With PBEsol, we obtain for the (110) surface of Ta3Mo4Cr (P4/mmm) (4.5 Å film) a work function of 4.58 eV.
With LDA, we obtain for a sheet of Zr2TiSe3Te3 (Cm) (1 layer) (remark: doubtful) a work function of 5.23 eV.
With r2SCAN, we obtain for the Co4Pd (10-10) surface (P-3m1) (film 8.8 angstroms in thickness) a work function of 4.79 eV.
With PBEsol, we obtain for the LaInO (100) surface (P4/nmm) (film 8.1 angstroms in thickness) a work function of 2.91 eV.
With r2SCAN, we obtain for the CdSn2As2 (11-20) surface (R-3m) (film 4.0 angstroms in thickness) a work function of 4.48 eV.
With r2SCAN, we obtain for the Zr6SiSb2 (10-10) surface (P-62m) (film 6.5 angstroms in thickness) a work function of 3.68 eV.
Calculations on the YC (010) surface (C2/m) (film 7.0 angstroms in thickness) with HSE12s yield a work function of 3.18 eV.
With HSE06, we obtain for the Pt2AgGa2 (100) surface (P4/mbm) (film 11.1 angstroms in thickness) a work function of 4.99 eV.
Calculations on the ZrTa2C (100) surface (Cmmm) (film 4.8 angstroms in thickness) with PBEsol+SOC yield a work function of 4.34 eV.
With r²SCAN+SOC, we obtain for the (10-10) surface of Y4PdZn2Al (R-3m) (5.7 Å film) a work function of 3.21 eV.
Calculations on the Hf2TiN (010) surface (Immm) (film 4.1 angstroms in thickness) with vdW-DF2 yield a work function of 3.03 eV.
Calculations on the Ta3In (110) surface (P4/mmm) (film 7.2 angstroms in thickness) with SG4 yield a work function of 4.68 eV.
Calculations on the (111) surface of RuIr3 (Pm-3m) (8.8 Å film) with r²SCAN+SOC yield a work function of 5.42 eV.
With r2SCAN, we obtain for the MgIn3Sn2 (010) surface (Cmmm) (film 14.3 angstroms in thickness) a work function of 4.21 eV.
With vdW-DF2, we obtain for the FePt4Pd (110) surface (P4/mmm) (film 7.7 angstroms in thickness) a work function of 5.29 eV.
Calculations on neutral Vac_Sb (next to 2 Se and 4 Te) in a sheet of ordered Sb2Se0.5Te2.5 (20-atom simulation cell) with AM05 yield a work function of 4.22 eV.